At the r2SCAN+rVV10 level, the reaction Al-N + NH3 → Al-NH2 + H-N of one molecule with one Al-N bond in glassy Al$_{3}$O$_{3}$N (at one 1.91 Å bond picked as typical, with the attacked Al bonded to 1 O and 3 N, and the leaving N to 4 Al at angles of 87°, 113° and 114° to the bond, before the molecule comes) (remark: a learned potential made the glass) shows a Bader effective charge of the Al being attacked of 2.43 e and a partial charge (Bader) on the leaving N of -2.39 e.